Lu₂CdSe₄ (Imma, orthorhombic), (013) surface plane by r2SCAN+rVV10 → γ_surf 0.65 J/m²
Sr₅Al₂Sb₆ (Pbam, orthorhombic) by HSE → calculated smallest valence-to-conduction band separation at the same k-point 0.59 eV
CrWO₆ (C2/m, monoclinic) by HSE → calculated energy gap 2.17 eV
Pb₃SnTe₄ (Pm3̄m, cubic) by HSE → calculated smallest valence-to-conduction band separation at the same k-point 0.36 eV, calculated energy gap including spin-orbit interaction 0.00 eV
Mn₂ZrTe₄ (P2₁/m, monoclinic) by r2SCAN+rVV10 → largest local moment 4.20 μ_B, magnetization 0.00 T, unsigned degree of spin polarisation at E_F 0.00 %, min(E_non-FM) − E_FM -70 meV per magnetic atom
ScRhZrRuTe₂ (R3m, rhombohedral), (112̄0) surface plane by r²SCAN (remark: on (11−20), next to Ru) → dissociative adsorption barrier of gas-phase CH₄ (r2SCAN) 0.34 eV, E_a(CH₄* dissociation, r2SCAN) 0.62 eV, r2SCAN transition-state energy for CH₄ dissociation 0.34 eV
RbSc3Hf2N6 (P-3m1) by r²SCAN → calculated density 7.10 g/cm^3, E_hull (compound itself excluded from the hull) 6 meV atom⁻¹, cohesive energy per atom 6.39 eV per atom
Lu₃ZrC₃ (I4₁32, cubic) by r²SCAN → calculated energy gap 0.00 eV
Al2SeO6 (P42/mnm) by r²SCAN → B_0 232 GPa
LaPdPt₂ (R3̄m, rhombohedral) by GGA-PBEsol → B_0 165 GPa
Sr₁₅Ti₁₆GeO₄₈ (Fmm2, orthorhombic) by r²SCAN → calculated density 5.06 g/cm^3, E_hull (compound itself excluded from the hull) 13 meV atom⁻¹, cohesive energy per atom 6.41 eV per atom
(NH₄)₃NaSn₄F₁₂ (P1, triclinic), (010) surface plane by r²SCAN → γ_surf 0.22 J/m²
MgCdTe₂ (P4̄m2, tetragonal), (102) surface plane by r2SCAN+rVV10 → γ_surf 0.57 J/m²
Sr₅PbGaN₃ (Pnma, orthorhombic) by r2SCAN+rVV10 → volume 23.3 A^3/atom
RbNaBa₅Sc₄Sn₄ (I4mm, tetragonal) by r2SCAN+rVV10 → volume 39.7 A^3/atom
Co₃Ni (Pm3̄m, cubic) by r²SCAN → calculated density 9.14 g/cm^3, E_hull (compound itself excluded from the hull) 14 meV atom⁻¹, cohesive energy per atom 4.72 eV per atom, electronic density of states at the Fermi level N(E_F) 0.73 per eV per atom